{"compound": "amorphous InGaZnO4 (cooled at 270 K/ps)", "system": "O atom (bonded to 1 In, 1 Ga and 1 Zn; 2.83 Å from the defect) at an O vacancy (charge +2; the missing O was bonded to 2 In and 1 Zn; nearest metals Zn at 2.0 Å, In at 2.5 Å, In at 2.6 Å, Zn at 2.8 Å and Zn at 3.0 Å)", "method": "HSE06 on r2SCAN geometries", "remark": "such values missed their lab check; a learned potential made the glass; includes a lasting rearrangement of the glass", "¹⁷O QCC (C_Q) [MHz]": 6.05}